Calculated properties

Ru2IrCo4(11-20) surface (R3m), t_film = 6.5 Å by vdW-DF-C09 -> work function Φ 4.41 eV
Ag3CuIn3(0001) surface (P63/mmc), t_film = 11.2 Å by GGA-PBEsol -> work function Φ 4.36 eV
Rh3Ni(111) surface (Pm-3m), t_film = 10.7 Å by GGA-PBEsol -> work function Φ 5.24 eV
MnCoCdSi (P4mm), (110) surface, 7.8 Å film by DFT-LDA -> work function Φ 4.74 eV
MgTaIrZn(110) surface (F-43m), t_film = 13.3 Å by r²SCAN -> work function Φ 4.39 eV
U3Si (triuranium silicide) (I4/mcm), (101) slab, t_film = 7.3 Å by HSE -> work function Φ 3.37 eV
Zn2In3, thin film exposing the (100) face, thickness ~11 Å, Ga replacing the outermost In atoms by DFT-LDA -> work function Φ 4.44 eV
PtAg2Cu4 (R3m), (11-20) surface, 5.4 Å film by rev-vdW-DF2 -> work function Φ 4.76 eV
TiCoSi4(11-20) surface (R-3m), t_film = 7.2 Å by optB86b-vdW -> work function Φ 4.72 eV
IrNi3B2, thin film exposing the (100) face, film thickness ~11 Å, {111}-oriented with respect to the parent cubic axes, Rh in place of the outermost Ir by HSE -> work function Φ 5.03 eV
Nb2Co2In(101) surface (P4/mbm), t_film = 4.2 Å by r²SCAN -> work function Φ 3.63 eV
FePt2Ga(100) surface (I4/mmm), t_film = 7.8 Å by GGA-PBEsol -> work function Φ 4.93 eV
Cu2GeS2Se (Imm2), (010) surface, 22.4 Å film by GGA-PBEsol -> work function Φ 4.65 eV
Zr3Cr2N5(100) surface (C2/m), t_film = 17.5 Å by HSE12s -> work function Φ 4.19 eV
YInSe3 (R3m), 2D sheet, 2-layer-thick film by r²SCAN (remark: doubtful) -> work function Φ 3.85 eV
FePt5(10-10) surface (P-62m), t_film = 16.5 Å by HSE03 -> work function Φ 5.23 eV
CoTi2S4(001) surface (C2/m), t_film = 15.3 Å by HSE -> work function Φ 5.07 eV
TiCoGa2(001) surface (Cmcm), t_film = 6.2 Å by r²SCAN -> work function Φ 4.27 eV
HfZrCSi, thin film exposing the (110) face, ≈12-Å-thick layer with the outermost Si substituted by Ge, indices in the ordered crystal's lattice basis by GGA-PBEsol -> work function Φ 4.65 eV
Zr2ZnN(11-20) surface (R-3m), t_film = 6.5 Å by HISS+SOC -> work function Φ 3.08 eV
ZrPtSi2(001) surface (Cmcm), t_film = 5.9 Å by HISS -> work function Φ 4.29 eV
NaRhF6(001) surface (Fm-3m), t_film = 8.3 Å by GGA-PBEsol -> work function Φ 7.77 eV
MoCo3Si5(11-20) surface (P3m1), t_film = 3.8 Å by r²SCAN -> work function Φ 4.69 eV
Ca3La4(101) surface (I4/mmm), t_film = 3.7 Å by BLYP (remark: doubtful: the cells may differ in a second way, such as a distortion that only some of them made, so their differences needn't come from the stated change) -> work function Φ 1.43 eV